DFT results

Al₂Co₃Nb (space group P4/mmm) by r²SCAN → volume per atom 12.1 Å³/atom
AlGaTe5 (space group I-4) by PET-OMat-S (machine-learned potential) → volume per atom 34.1 Å³/atom
diyttrium triselenide (Y₂Se₃) (space group R3̄c) by r²SCAN → volume per atom 28.9 Å³/atom
AsCdISr (space group R3̄m) by PET-OMat-S+D3(BJ) (machine-learned potential) → volume per atom 31.9 Å³/atom
AgHfSc (space group Pnma) by r²SCAN → volume per atom 20.8 Å³/atom
TaIrCuNi3 (space group R3m) by SevenNet-l3i5 (machine-learned potential) → volume per atom 12.4 Å³/atom
BiF2Cl (space group Cmcm) by GGA-PBEsol → volume per atom 17.0 Å³/atom
LaBiO4 (space group C2/c) by HSE → volume per atom 14.7 Å³/atom
Lu2Rh5B4 (space group Fmmm) by GGA-PBEsol → volume per atom 13.0 Å³/atom
AgSi₂SnTe₄ (space group P2/m) by r²SCAN → volume per atom 26.1 Å³/atom
Al2SSe2 (space group Imm2) by GGA-PBEsol → volume per atom 23.6 Å³/atom
La4Se3SO4 (space group Cm) by GGA-PBEsol → volume per atom 19.9 Å³/atom